DFT results

| Formula | Space group | System | Method | Remark | Classical electron capture barrier at charge 0 from the configuration coordinate diagram [eV] | Marcus barrier for conduction-band electron capture by the 0 charge state [eV] |
|---|---|---|---|---|---|---|
| monoclinic HfO2 | P21/c | Lu on Hf's site next to Lu on Hf's site, net spin 0 μB at charge 0 and 1 μB at charge -1, in a metastable form at charge -1 | DFT-HSE06 | one charge is never the lowest (negative U); the carrier changes its orbital on the way; one vibration describes it poorly; from an extrapolated curve; such barriers missed their lab check, and real ones can be far lower | 0.02 | 0.04 |